Computed values

Task: estimate the r²SCAN result for Gd3O4Cl (Cmcm, No. 63).
Answer: electron effective mass m* 0.73 mₑ

Q: What does r²SCAN give for Hf2Zr3 (C2/c, No. 15)?
A: The unscreened plasma frequency is 3.46 eV, the rms band velocity at the Fermi level is 3.95 ×10⁵ m/s, the product of electrical resistivity ρ and carrier mean free path λ is 17.6 ×10⁻¹⁶ Ω m², the ω_p,min is 3.34 eV, the ω_p,max is 3.66 eV and the best-axis ρλ is 14.9 ×10⁻¹⁶ Ω m².

Task: estimate the r²SCAN result for ScMgPd (P-62m, No. 189).
Answer: formation energy -0.61 eV atom⁻¹

Q: What does r²SCAN give for SrScPuO6 (P-31c, No. 163)?
A: The electron effective mass m* is 21.00 mₑ.

Task: estimate the r²SCAN result for Y6RhAl2 (P-62m, No. 189).
Answer: calculated electronic band gap 0.00 eV

Task: estimate the r2SCAN+U result for Li2Fe(CO3)2 (P21/c, No. 14).
Answer: magnetic moment 0.00 μB/atom

Q: What does r2SCAN+rVV10 shifted to the HSE06 gap give for C16H16Au2Cl4CuN10 (C2/m, No. 12)?
A: The b-axis refractive index at 589 nm is 1.60, the principal index of refraction at λ = 589 nm with vibration direction 13° from c is 1.71 and the refractive index at 589 nm in a direction 28° from the a axis is 1.85.

Task: estimate the r²SCAN result for Hf2RuPdSb2 (I-42d, No. 122).
Answer: mean net atomic charge of Hf from Bader analysis 1.66 e, mean net atomic charge of Ru from Bader analysis -1.35 e, mean net atomic charge of Pd from Bader analysis -1.26 e and mean net atomic charge of Sb from Bader analysis -0.36 e

Task: estimate the r2SCAN+rVV10 result for SeOF (P1, No. 1).
Answer: in-plane m_e* 1.1 mₑ, density of states effective mass for electrons 2.1 mₑ, effective density of states at the conduction band edge at 300 K 7.4e+19 cm^-3, energy offset of the second conduction band from the first 1.80 eV, hole effective mass m_h* 1.9 mₑ and hole effective mass parallel to the layers 1.3 mₑ

Task: estimate the HSE result for ZnPt3O6 (Cmmm).
Answer: calculated smallest direct gap 1.28 eV, calculated energy gap including spin-orbit interaction 1.11 eV and calculated min. direct gap (incl. SOC) 1.12 eV

Task: estimate the r²SCAN result for terbium arsenide (TbAs) (Fm-3m, No. 225).
Answer: volume-normalized absorption cross section of a small nanosphere in water (400–700 nm) 12 μm²/μm³ and volume-normalized absorption cross section of a small nanosphere in water (700–1350 nm) 4.7 μm²/μm³

Task: estimate the r2SCAN+rVV10 result for MnSn2SbSe5 (Cmc21, No. 36).
Answer: magnitude of C_Q(Sb) 107 MHz and highest-frequency Sb NQR line 32.0 MHz

Q: What does r2SCAN+rVV10 give for Y2In3UTe6 (C2/m, No. 12)?
A: The electron effective mass m* is 0.55 mₑ.

Q: What does r2SCAN+rVV10 shifted to the HSE06 gap give for RbNaCd2Br6 (R3)?
A: The n_o(589 nm) is 1.97 and the real part of the refractive index for E ∥ c at 589 nm is 1.98.

Task: estimate the r²SCAN result for Ti2AuAl3 (P63/mmc, No. 194).
Answer: total DOS at the Fermi energy calculated with SOC 0.58 per eV per atom

Q: What does r²SCAN give for TaMoC (P4/nmm)?
A: The partial DOS of Ta 5d states at E_F per eV and Ta atom is 0.49, the partial DOS of Mo 4d states at E_F per eV and Mo atom is 0.91 and the partial DOS of C 2p states at E_F per eV and C atom is 0.20.